| Formula | Case | Method | Lattice constant a [Å] | Lattice constant b [Å] | Height between the outermost atoms [Å] | Mean distance from the doped site to its 2 nearest neighbours [Å] | Change in area per atom [%] |
|---|---|---|---|---|---|---|---|
| SSe3SnTi | Cl-for-S substitution in a sheet, substitution level 1/6 | GGA-PBE | 3.664 | 6.626 | 3.162 | 2.656 | 1.567 |